Simulation summary

crystal	space group	case	theory	remark	result
bare θ-TaN(0001), ending in Ta	-	Cl atom (in ClMo; bonded to Mo, and to 3 Ta of the surface) of reacted MoO2Cl2 (split into ClMo (on Ta), 2 × O (on Ta) and Cl (on Ta)), coverage 1.12 per nm²	r²SCAN ΔSCF on r²SCAN+rVV10 geometries	not checked against measurements; the surface is metastable, as it has a lower form; other products may be lower	ΔBE(Cl 2p3/2) vs. Cl bonded to Mo in MoO2Cl2(g) (adsorbate-free surface work function Φ added) -0.83 eV; Cl 2p3/2 BE shift, initial-state part (adsorbate-free surface WF added, reference: Cl bonded to Mo in gas-phase MoO2Cl2) 1.90 eV; Cl 2p3/2 BE shift due to final-state effects, referenced to Cl bound to Mo in MoO2Cl2 vapor (WF of the adsorbate-free surface added to the BE) -2.73 eV
monolayer HfSe2 on a polar monolayer of α-In2Se3-type Al2Se3	-	1×1 on 1×1 cells, the polar layer strained to fit, the polar layer's dipole towards HfSe2, which lies on its fourfold side	r²SCAN+rVV10	not checked against measurements; rough, as the gap is nearly or fully closed	calculated band gap 0.0 eV
octafluorocyclobutane adsorbed on α-cristobalite SiO2(101) with 4.9 F per nm²	-	coverage 0.61 per nm², intact	HSE06-D3//r²SCAN+rVV10	not checked against measurements	adsorption energy, defined as E(adsorbate/surface) − E(surface) − E(free adsorbate) -0.28 eV
hydroxylated α-Al2O3(1-102), with 4.1 terminal OH and 4.1 bridging OH per nm²	-	C atom (bonded to H and 2 C; one of 5 alike) of intact adsorbed aniline, coverage 0.82 per nm²	r²SCAN+rVV10	-	C–H bond length 1.08 Å; bond distance R(C–C) 1.39 Å; vertical distance above the highest heavy atom of the adsorbate-free surface 1.9 Å
gaseous NbCl3(OiPr)	-	name: trichloro(isopropoxo)niobium	ωB97M-V//ωB97X-D3(BJ)	not checked against measurements	adiabatic ionisation potential (AIP) 6.98 eV
otherwise clean AlAs(001)-c(4×4)β	-	reaction C2H5* → C2H5(g) (desorption of a radical) at a surface As atom, a neighbouring As bears nothing, the dimer is the middle one of its block, 1.28 nm² cell	r²SCAN+rVV10	-	d(As–C) before cleavage 1.97 Å
chlorine diffusion along the Σ5 (310)[001] symmetric tilt grain boundary in fcc copper	-	-	PBEsol	the same calculation in r2SCAN missed its lab check	segregation energy relative to the most stable site in bulk Cu (negative = favourable) -1.10 eV
non-polar Pbcn phase of Hf0.5Zr0.5O2 with 12.5% of the cations replaced by Al and 6.25% by W	-	stress-free, one quasi-random Hf13Zr13Al4W2O64 cell	r²SCAN+rVV10	-	average Bader charge per Al atom 2.60 e; average Bader charge per Hf atom 2.73 e; average Bader charge per Zr atom 2.69 e; average Bader charge per W atom 3.16 e; average Bader charge per O atom -1.36 e
Si–O bond cleavage in SiF3-OGa(OH)2(H2O) (gallium silicate cluster model) by HF2⁻ in aqueous solution	-	3 further explicit waters, etchant at 1 mol/L, associative path	r²SCAN-D4/SMD//B3LYP-D4	this method missed its lab check; the change with temperature is unreliable; the metal has fewer neighbors than in many solids, so may react far more easily than its film; the metal may hold too few waters; forms with a further bridge, which can be much lower, were left out	log10 of the reaction rate per bond in 1/s from the Eyring equation at 80 °C with 1 M etchant 5.7
hexagonal La2O3	#164	cobalt incorporated on the lanthanum sublattice, charge 0, spin 2, about Cs symmetry, nucleus: La with 7 O at 2.33 to 2.76 Å, 3.34 Å from the atom with the most spin, mean of 2 alike	PBEsol on HSE06 geometries	-	Voronoi atomic spin population ρ 0.005 electrons
O2* → 2 O* on Rh(100)	-	-	harmonic transition-state theory on RPBE//rev-vdW-DF2	it probably has a faster way to split; the saddle is mainly another motion than the bond's breaking	log10 of the forward rate constant in s⁻¹ at 200 °C 11.7; log10 of the forward rate constant in s⁻¹ at 300 °C 11.8; log10 of the forward rate constant in s⁻¹ at 400 °C 11.9; base-10 logarithm of the per-site reverse rate constant in s⁻¹ at 300 °C and unit coverages -7.2; base-10 logarithm of the reactive sticking coefficient at 300 °C 0.0
freestanding ZrO2 membrane with (101) faces and 6 cation layers, derived from the tetragonal P42/nmc polymorph	-	indexed on a 3.6 × 3.6 × 5.2 Å cell, with 2 H2O taken up on each face, doped with 2 Gd for Zr and 1 O vacancy per 45 Å² cell, dopants in the second cation layer	r²SCAN+rVV10	not checked against measurements; includes a lasting rearrangement of the host; sensitive to the arrangement of H; the k-mesh can miss a band edge; 4f levels left out	ionization energy (IE) on the side nearer the dopant atoms 6.13 eV; ionization energy (IE) on the side opposite the dopants 6.89 eV; depth of the conduction band minimum below the vacuum level of the face near the dopants 1.89 eV; electron affinity χ on the far side of the film 2.65 eV; calculated band gap (counting any surface states) 4.2 eV
reaction Ru(EtCp)(dmpd)* → Ru(dmpd)* + (EtCp)* on Ru(10-15) precovered with 11.8 H per nm²	-	1.69 nm² cell, dmpd: 2,4-dimethylpentadienyl	rev-vdW-DF2	this method missed its lab check on clean surfaces' barriers; the barrier may be far too high, as the path may not begin at the reactant's lowest pose; DFT didn't follow the whole path; the clean surface's value is doubtful	ΔΔE_TS (covered − clean, each vs. gas phase) 3.14 eV
Ta2C	P-3m1	Sn on C's site, rich limits set by the pure elements or spontaneous vacancies, ignoring other compounds	r²SCAN	not checked against measurements	solution energy of Sn under Ta-rich conditions, relative to bulk Sn 7.41 eV; solution energy of Sn under C-rich conditions, relative to bulk Sn 9.60 eV
transition state of the gas-phase ligand exchange Rh(EtCp)(CO)2 + Al(CH3)3 → Rh(CH3)(CO)2 + Al(EtCp)(CH3)2	-	singlet path, step 1 of 2	ωB97X-D3(BJ)	-	length of the Rh–C bond that is cleaved in the reaction 2.23 Å; Mayer bond index of the Rh-C bond that the reaction cleaves 1.12; length of the Al–C bond that is cleaved in the reaction 2.00 Å; Mayer bond index of the Al-C bond that the reaction cleaves 0.93; r(Rh–C) for the bond made in the reaction 2.87 Å; Rh-C Mayer bond order (bond formed by the reaction) 0.14
amorphous InGaZn4O7 with an amorphous HfO2 overlayer	-	O atom (bonded to 3 Hf at 2.02 to 2.23 Å; 0.6 Å from the defect's centre; 3.7 Å into the amorphous HfO2 from the interface) at an O vacancy (charge +2; 3.7 Å into the amorphous HfO2 from the interface) in a stack	r²SCAN ΔSCF on HSE06 geometries	atoms' shifts narrowly missed their lab check; one small model of the interface; includes a wider rearrangement of the stack; atoms move off their sites; the defect has rebonded away from its first site	O 1s XPS peak shift toward higher binding energy from the average position inside the amorphous HfO2 before the defect is introduced 0.66 eV
hafnium oxide (HfO2)	#29	hydrogen-titanium pair (H_i–Ti_Hf), charge +2, spin 1/2, about C1 symmetry, nucleus: Hf with 7 O at 2.11 to 2.22 Å, 2.16 Å from the atom with the most spin	r²SCAN on HSE06 geometries	hardly checked against measurements for such a metal; the electron may be partly the host's own; the isotropic part lacks core polarization	isotropic hyperfine coupling constant of ¹⁷⁷Hf -14.1 MHz; dipolar ¹⁷⁷Hf hyperfine coupling constant T (A∥ = a_iso + 2T) -0.45 MHz
germanium (100) surface in the 2×1 reconstruction with one chlorine atom at each end of every dimer	-	etch step (*Ge)2(*GeCl)GeCl + H2O(g) → (*Ge)2GeCl(OH) + *GeHCl (H2O breaking the Ge-Ge dimer bond), 1.28 nm² cell	HSE06-D3(BJ)//r²SCAN+rVV10 with a ωB97M-V cluster correction	not checked against measurements	adsorption energy E_ads before reaction (negative = exothermic) -0.53 eV
Al8 As7 Sb1	#216	nitrogen incorporated on the arsenic sublattice, an ordered alloy, on the 24g site with 4 Al neighbours at a mean 2.47 Å	r²SCAN with HSE06 band edges	-	stable dopant charge state q (the only one) 0.00 e
reaction in water in which HF and H3O⁺ jointly split the Hf–N bond of a HfF3-NH2 cluster mimicking an oxidized hafnium nitride surface	-	3 further explicit waters, etchant at 1 mol/L, its parts already together, a path on which the metal first binds the new group	r²SCAN-D4/SMD//B3LYP-D4	this method missed its lab check; includes the metal's uptake of water; the metal may hold too few waters	relative Gibbs energy of the pre-reactive complex (25 °C, separated reactants as zero) -170.4 kJ mol⁻¹; ΔG at 25 °C from the separated reactants to the first transition state (Hf–F bond formation with hydrogen transfer) -149.5 kJ mol⁻¹; ΔG of the intermediate vs. separated reactants (bond intact, new ligand other than H2O on the metal, 25 °C) -187.5 kJ mol⁻¹; free energy of the second transition state (Hf–N bond breaking and 2 hydrogen transfers) with respect to the isolated reactants at 25 °C -141.9 kJ mol⁻¹; relative Gibbs energy of the post-reaction complex (25 °C, separated reactants as zero) -234.1 kJ mol⁻¹
a parallel bilayer of H-WTe2 on ZrS2 with its upper layer shifted 5/12 of the cell's long diagonal from AbC CaC stacking	-	sites lettered from the bottom, anions in capitals, strained to a common lattice, AbC AbA is at 1/3	r²SCAN+rVV10	not checked against measurements; rough, as the gap is nearly or fully closed	energy relative to AbC AbA stacking 10.81 meV per unit cell; interlayer separation measured between the facing planes of atoms 3.304 Å; Δφ (electrostatic potential in vacuum, above minus below) 458.4 mV
near-interface Ga dangling bond with three N back-bonds at SiO2 on both polar faces of Al0.25Ga0.75N	-	0.6 Å into the Al0.25Ga0.75N from interface 1, the metal face, (0001), of Al0.25Ga0.75N against SiO2, total charge 0, reaction: among the atoms of Ga-H + H2O, a step that breaks Ga-H and O-H and forms Ga-O and H-H	HISS	one path at one site in one model; not checked against measurements	E_IS − [E(neutral passivated site) + E(H2O, gas)] -2.35 eV; E_final − [E(isolated neutral passivated site) + E(H2O, gas)] -1.13 eV
initially bare Mo(100), after adsorbing 10.1 H per nm²	-	0.79 nm² cell	rev-vdW-DF2//r²SCAN+rVV10	r2SCAN+rVV10 missed its lab check on level shifts; r2SCAN+rVV10's magnetism here may be an artefact	Φ 5.02 eV; change in surface work function compared with the surface before modification 0.66 eV
hydrogen diffusion along the Σ5 (210)[001] symmetric tilt grain boundary in fcc iridium	-	-	RPBE	the same calculation in r2SCAN missed its lab check	E_m of interstitial H along [001] 0.45 eV; E_m of interstitial H along [1-20] 0.47 eV